First-principles data

[r²SCAN+SOC] Al2IrRu2Mo (space group I4mm) (remark: doubtful): energy of mixing from MoIr3Al2 and MoRu3Al2 in the P4/mmm structure = -22.50 meV/atom